At the PET-OMAD-S (machine-learned potential) level, WMo [Fd-3m] shows an energy relative to the Cmmm structure of -0.48 meV/atom.